Computed values

Formula; Space group; Case; Functional; Remark; Result
amorphous SiO2 surface bearing 4.1 OH groups per nm²; -; "reaction [C6H4N3]* + Mo(CO)6 → [C6H4N3]Mo(CO)5* + CO at a full inhibitor layer of benzotriazole (bound by benzotriazole + OH* → C6H4N3* + H2O; 2.1 per nm²), supercell area of 1.45 nm²"; HSE06-D3(BJ)//r²SCAN+rVV10; "not checked against measurements; an unconfirmed saddle; one patch of a glass that a learned potential made; the slab has a lower form"; "apparent barrier (transition state vs. separated reactants) 0.81 eV; E_TS − E_IS, with the adsorbed state as initial state (IS) 1.59 eV"
Si; Fd-3m; recoiling Si atom, bonded to 4 Si, 144-atom cell at 0 K, kicked along [-1 0.03 0.54], 40° from pointing at a bonded neighbour, on a line that passes 1.1 Å from the Si atom 3.7 Å ahead, one trajectory after a recoil of 24.8 eV; RPBE on r²SCAN geometries; not checked against measurements; highest potential energy of any trajectory frame, referenced to the ideal crystal 18.47 eV
gas-phase reaction Y(hmds)3 → Y(hmds)2 + hmds; -; hmds: bis(trimethylsilyl)amido; a collision-limit estimate on ωB97M(2)//PBE0-D3(BJ); "not checked against measurements; the functionals disagree widely"; "upper-bound log10 k(p→∞) at 200 °C, with k in s⁻¹ -32.4; upper-bound log10 k(p→∞) at 300 °C, with k in s⁻¹ -22.8; upper-bound log10 k(p→∞) at 400 °C, with k in s⁻¹ -16.0"
shorted KNbO3-based FeCAP (P4mm phase, (001) orientation) with Pd(001) electrodes; -; 17 cation planes thick, ending in KO, fcc Pd strained to fit the film, abrupt single-domain model; TASK on r²SCAN+rVV10 geometries; "the same calculation in r2SCAN+rVV10 missed its lab check; includes any change in the interface's bonding"; change in electron Schottky barrier height on polarization reversal (P away from minus toward the electrode) 0.86 eV
gaseous Ir(iPr-amd)(CO)⁻; -; doublet, anion of: carbonyl(N,N'-diisopropylacetamidinato)iridium; ωB97X-D3(BJ); -; "Hirshfeld charge of the iridium atom -0.18 e; Hirshfeld charge on the N,N'-diisopropylacetamidinato ligand -0.44 e; charge on the carbonyl ligand from Hirshfeld population analysis -0.38 e; Hirshfeld spin population ρ_spin(Ir) 0.83; Hirshfeld spin population on the N,N'-diisopropylacetamidinato ligand 0.11; Hirshfeld N_α − N_β for the carbonyl ligand 0.05"
copper interstitial in amorphous SiBCN with 8% hydrogen; -; averaged over cells with only the lowest-energy site of each counted; r²SCAN+rVV10 on r²SCAN geometries; "not checked against measurements; the glass is a bond-switching model; the guest binds to a flaw of the glass in some cells; a charge between them is left out, as it didn't stay on the guest"; trap level E_t − E_v (1+/1-) 0.93 eV
gas-phase dissociative electron attachment e⁻ + InMe2(SiMe3) → InMe2⁻ + SiMe3; -; -; B2GP-PLYP-D3(BJ)//ωB97X-D3(BJ); not checked against measurements; E_th (thermochemical, 0 K) 1.42 eV
anatase TiO2; I41/amd; N on O's site next to interstitial H, charge 0, Cs symmetry; DFT (r2SCAN); -; "H...O separation between the hydrogen of the defect and the closest acceptor it points towards 2.193 Å; nitrogen–hydrogen bond distance in the defect center 1.026 Å; total spin moment m_spin 0 μ_B"
regular O site near the interface between amorphous InGaZnO4 and amorphous HfO2 on top of it; -; 1.4 Å into the amorphous InGaZnO4 from interface 1, total charge +1, reaction: O-H → H on another O, sought towards the channel's middle; HISS + transition-state theory with a kT/h prefactor; "one path at one site in one model; the products have a lower arrangement; not checked against measurements"; "decadic logarithm of the ZPVE-corrected rate constant of the reverse reaction in s⁻¹ at 125 °C 10.4; decadic logarithm of the ZPVE-corrected rate constant of the reverse reaction in s⁻¹ at 400 °C 11.7"
breakdown of CH3CH2C(O)CCHCCHCH already adsorbed on molybdenum (110) into CH3CH2C(O)CCHC* and C2H2*; -; -; rev-vdW-DF2; the barrier may be too low, as DFT didn't follow the whole path; "d_TS(C–C) of the breaking bond 2.04 Å; magnitude of the imaginary vibrational wavenumber at the saddle point, slab kept rigid 219 cm-1; net Bader charge of the adsorbate at the transition state -2.96 e; ZPE correction to the forward barrier -0.06 eV"
amorphous InGaZnO4 quenched at 270 K/ps; -; "O atom (bonded to 2 In, 1 Ga and 1 Zn; 3.82 Å from the defect) at an O vacancy (charge 0; the missing O was bonded to 3 In and 1 Ga; nearest metals In at 1.5 Å, In at 2.1 Å, In at 2.4 Å, Ga at 2.8 Å and In at 3.7 Å)"; DFT (r2SCAN); "such values missed their lab check; a learned potential made the glass"; "NQCC C_Q for ¹⁷O 3.51 MHz; asymmetry η_Q of the quadrupole coupling tensor 0.37"
amorphous HfO2 surface bearing 6.7 OH groups per nm²; -; "reaction O-H* + Hf(NMe2)4 → O-Hf(NMe2)3* + HNMe2 (Hf(NMe2)4 = tetrakis(dimethylamido)hafnium) at a full inhibitor layer of bis(dimethylamino)dimethylsilane (bound by SiMe2(NMe2)2 + H* → SiC4H12N* + C2H7N; 1.7 per nm²), supercell area of 1.19 nm²"; optB88-vdW//r²SCAN+rVV10; "not checked against measurements; includes a rearrangement of the surface; one patch of a glass that a learned potential made; the top may be a constrained point on the way into the layer"; "apparent barrier (transition state vs. separated reactants) -0.04 eV; shift of the transition-state energy by the inhibitor, inhibited less uninhibited surface, each at its best site 1.97 eV"